According to r2SCAN, zinc hafnium oxide (Zn2HfO4) (C2/m, no. 12) has a unit-cell parameter a of 11.00 Å, a cell length b of 3.239 Å, a c lattice constant of 5.218 Å, a calculated density of 6.996 g/cm3, an average nearest-neighbor distance ⟨dNN⟩ of 1.944 Å and a lattice parameter β (conventional cell) of 107.6 °. According to r2SCAN, 2H-copper aluminum oxide (P63/mmc, no. 194) (+1% biaxial strain in the (11-20) plane) has a unit-cell parameter a of 2.861 Å, a c lattice constant of 11.43 Å, a calculated density of 5.062 g/cm3, an average nearest-neighbor distance ⟨dNN⟩ of 1.890 Å, a distance from copper to the closest atom in its first coordination shell of 1.885 Å and a distance from Cu to its farthest first-shell neighbor of 1.885 Å. Measurements on unstrained CuAlO2 (delafossite, 2H, P63/mmc) find a = 2.863, c = 11.314 Å. Measurements on unstrained CuAlO2 (delafossite, R-3m) find a density of 5.06 g/cm³.